Computed values

[rSCAN] Zr3TiAs4 (P3m1): DOS near EF (about ±0.2 eV) = 0.354 states/eV per atom
[vdW-DF-cx] Cu3Au-type Pt3Sn: DOS near EF (about ±0.2 eV) = 0.308 states/eV per atom, mean magnitude of the group velocity on the Fermi surface = 3.015 10⁵ m/s
[r²SCAN] AgCuZnGeTe4 (I-4), +2% biaxial strain in the (001) plane: DOS near EF (about ±0.2 eV) = 0.075 states/eV per atom, strain energy per atom = 3.806 meV/atom, mean in-plane stress σ∥ (positive = tensile) = 1.043 GPa
[PBEsol] Ru3Al2B2 (Cmmm): DOS near EF (about ±0.2 eV) = 0.392 states/eV per atom, G_VRH = 111.5 GPa, VRH-averaged elastic modulus E = 291.3 GPa, Poisson's ratio (Voigt–Reuss–Hill average) = 0.306, isotropic aggregate VP = 7.002 km s⁻¹, aggregate shear-wave velocity VS = 3.703 km s⁻¹
[PBEsol] D022 NbAl3, -2% biaxial strain in the (110) plane: DOS near EF (about ±0.2 eV) = 0.156 states/eV per atom, mean magnitude of the group velocity on the Fermi surface = 2.900 10⁵ m/s, strain energy per atom = 14.10 meV/atom, mean in-plane stress σ∥ (positive = tensile) = -7.520 GPa
[PBEsol] Cu7Ag (Fm-3m), on the lattice of Pd7Ag: DOS near EF (about ±0.2 eV) = 0.355 states/eV per atom, single-crystal elastic constant C11 = 67.72 GPa, single-crystal elastic constant C12 = 33.56 GPa
[LDA] PuGaSn (P6/mmm): DOS near EF (about ±0.2 eV) = 2.151 states/eV per atom, spin polarisation near the Fermi level = 77.05 %, largest local magnetic moment (spin contribution) = 4.901 μB
[r²SCAN] BaIrGeO6 (P312) (remark: doubtful: the average over energy may be far from the value at the Fermi level itself, and can even change the other way): DOS near EF (about ±0.2 eV) = 0.180 states/eV per atom
[r2SCAN+rVV10] KFe2S2 (I4/mmm): DOS near EF (about ±0.2 eV) = 0.351 states/eV per atom
[r²SCAN] Ta2MoOs (Fm-3m): DOS near EF (about ±0.2 eV) = 0.230 states/eV per atom, mean magnitude of the group velocity on the Fermi surface = 5.278 10⁵ m/s, G_VRH = 143.5 GPa, VRH-averaged elastic modulus E = 367.8 GPa, single-crystal elastic constant C11 = 530.7 GPa, single-crystal elastic constant C12 = 154.9 GPa
[r²SCAN] ReCo3 (P63/mmc) (remark: doubtful): DOS near EF (about ±0.2 eV) = 0.823 states/eV per atom, G_VRH = 143.3 GPa, VRH-averaged elastic modulus E = 367.9 GPa, single-crystal elastic constant C11 = 471.4 GPa, single-crystal elastic constant C12 = 211.6 GPa, single-crystal elastic constant C13 = 149.6 GPa
[r²SCAN] Ti3NbSi2 (Fmm2): DOS near EF (about ±0.2 eV) = 0.524 states/eV per atom
[r²SCAN] Hf2Ir3Ni4 (C2/m): DOS near EF (about ±0.2 eV) = 0.863 states/eV per atom
[PBEsol] Sc4RhAu2Ga (R-3m), at 4.5 GPa: DOS near EF (about ±0.2 eV) = 0.643 states/eV per atom
[PBEsol] ZrMnIr (Imma): DOS near EF (about ±0.2 eV) = 0.982 states/eV per atom, largest local magnetic moment (spin contribution) = 2.155 μB
[r²SCAN] Pt3AgCu4 (Pmm2), -3% uniaxial strain along [010], other dimensions held: DOS near EF (about ±0.2 eV) = 0.434 states/eV per atom, applied uniaxial stress (σ > 0 for tension) = -6.903 GPa
[HSE06] trigonal BaSi2 (P-3m1): DOS near EF (about ±0.2 eV) = 0.205 states/eV per atom, mean magnitude of the group velocity on the Fermi surface = 6.731 10⁵ m/s
[HISS+SOC] PdAu6Al (I4/mmm): DOS near EF (about ±0.2 eV) = 0.231 states/eV per atom
[HISS] PtCoO2 (R-3m), +1.12% shear strain between [1-100] and [0001]: DOS near EF (about ±0.2 eV) = 0.053 states/eV per atom, strain energy per atom = 0.383 meV/atom, τ = 1.081 GPa
[PBEsol] Ru3Co2Rh3 (Pmm2): DOS near EF (about ±0.2 eV) = 1.242 states/eV per atom, spin polarisation near the Fermi level = 3.47 %, largest local magnetic moment (spin contribution) = 1.235 μB
[r²SCAN] SrCoGaO6 (P312), on the lattice of SrIrGaO6: DOS near EF (about ±0.2 eV) = 0.683 states/eV per atom, spin polarisation near the Fermi level = -100 %, largest local magnetic moment (spin contribution) = 1.384 μB
[r²SCAN] Mn2Fe3Sn3 (Pmmm): DOS near EF (about ±0.2 eV) = 0.525 states/eV per atom, spin polarisation near the Fermi level = -27.87 %, largest local magnetic moment (spin contribution) = 3.647 μB
[optPBE-vdW] Nb2RhCu3Al2 (P3m1), on the lattice of Hf2RhCu3Al2: DOS near EF (about ±0.2 eV) = 0.494 states/eV per atom
[PBEsol] Sc2AgLi (Cmcm), on the lattice of Sc2AgZn: DOS near EF (about ±0.2 eV) = 1.033 states/eV per atom
[PBEsol] FeCo5Pd (R3m), -1.6% uniaxial strain along [11-20]: DOS near EF (about ±0.2 eV) = 1.073 states/eV per atom, spin polarisation near the Fermi level = -64.24 %, largest local magnetic moment (spin contribution) = 2.439 μB, strain energy per atom = 2.535 meV/atom, applied uniaxial stress (σ > 0 for tension) = -4.594 GPa
[PBEsol] Na2Sc2As2O (I4/mmm), +3.6% uniaxial strain along [001]: DOS near EF (about ±0.2 eV) = 0.096 states/eV per atom, strain energy per atom = 5.007 meV/atom, applied uniaxial stress (σ > 0 for tension) = 2.244 GPa
[r2SCAN+SOC] NpAsS (P4/nmm), +1.5% biaxial strain in the (001) plane, other dimensions held: DOS near EF (about ±0.2 eV) = 0.653 states/eV per atom, largest local magnetic moment (spin contribution) = 3.549 μB, maximum absolute site-resolved orbital moment m_orb = 1.432 μB
[HISS] VPdCoNi (Pmmm): DOS near EF (about ±0.2 eV) = 0.338 states/eV per atom, mean magnitude of the group velocity on the Fermi surface = 4.255 10⁵ m/s
[rev-vdW-DF2] V2Pt3Zn (P4/mmm), +1.6% biaxial strain in the (110) plane: DOS near EF (about ±0.2 eV) = 0.618 states/eV per atom, strain energy per atom = 6.268 meV/atom, mean in-plane stress σ∥ (positive = tensile) = 4.441 GPa
[AM05] Mn4CoAl5 (P4/mmm): DOS near EF (about ±0.2 eV) = 0.478 states/eV per atom, spin polarisation near the Fermi level = -29.48 %, largest local magnetic moment (spin contribution) = 2.218 μB
[SCAN] LaPtGaN (P4/nmm), -1.2% uniaxial strain along [100]: DOS near EF (about ±0.2 eV) = 0.296 states/eV per atom
[MS2] HfPtCuIn (F-43m): DOS near EF (about ±0.2 eV) = 0.364 states/eV per atom, mean magnitude of the group velocity on the Fermi surface = 4.823 10⁵ m/s